Computed values

Q: What does revM11 give for C₂H₆Cd in P2₁/c?
A: The calculated electronic band gap is 9.80 eV.

Task: estimate the PET-OMAD-S (machine-learned potential) result for BaCaV2O7 in C2.
Answer: lowest zone-center optical phonon frequency (negative if imaginary) 41.27 cm⁻¹

Q: What does HSE12s give for Au₂ZnSiS₂Te₂ in C2?
A: The calculated electronic band gap is 2.02 eV.

Task: estimate the r²SCAN result for NbIrCo₂ in Amm2 (uniaxially strained by +1% along [010]).
Answer: lattice parameter a 4.218 Å, b-axis lattice constant 5.399 Å, length of lattice vector c 9.135 Å, ρ_calc 12.87 g/cm3, average nearest-neighbour interatomic distance 2.556 Å and minimum first-shell distance around Co 2.531 Å

Task: estimate the r2SCAN+D3(BJ) result for C2CuN2Se2 in C2/m.
Answer: net magnetization 0.10 μ_B/atom

Task: estimate the HSE06 result for TiCo in Pm3̄m (uniaxially strained by -3.6% along [111]).
Answer: calculated electronic band gap 0.00 eV
Experimentally, unstrained TiCo (Pm-3m) has a band gap of 0 eV (a metal, no gap).

Task: estimate the r²SCAN result for Ti₂V₃Fe in R3̄m.
Answer: elastic stiffness constant C33 270.2 GPa, elastic stiffness constant C44 74.71 GPa, Poisson's ratio ν_H in the Hill approximation 0.342, polycrystalline longitudinal elastic wave velocity v_l 6.669 km s⁻¹, S-wave velocity of the polycrystalline material 3.271 km s⁻¹ and Debye characteristic temperature from elastic data 453.6 K

Q: What does r²SCAN give for VW₂ in I4/mmm (keeping the VMn₂ lattice)?
A: The density of states within about 0.2 eV of the Fermi energy is 0.371 states/eV per atom and the average v_F is 9.624 10⁵ m/s.

Q: What does r²SCAN give for V₁₅Nb in Cmmm?
A: The ρ_calc is 6.536 g/cm3, the average nearest-neighbour interatomic distance is 2.567 Å, the lattice parameter a is 6.016 Å, the b-axis lattice constant is 8.472 Å, the length of lattice vector c is 8.544 Å and the average distance from the Nb site to its 8 nearest neighbors is 2.641 Å.

Q: What does r²SCAN give for KBiHf2O6 in R3?
A: The elastic stiffness constant C33 is 186.4 GPa, the elastic stiffness constant C44 is 76.92 GPa, the S-wave velocity of the polycrystalline material is 3.049 km s⁻¹ and the Debye characteristic temperature from elastic data is 417.7 K.

Task: estimate the r²SCAN result for BaNiO₃ (barium nickelate) in P6₃mc (+2% biaxial strain in (101̄0), no Poisson relaxation).
Answer: calculated min. direct gap 1.725 eV

Q: What does G0W0+BSE give for Y₂ScTiO₆ in R3̄?
A: The ground-state direct-exciton binding energy is 2.060 eV, the first bright exciton energy E_X is 2.485 eV and the strong-absorption onset (α = 10 μm⁻¹) is 2.420 eV.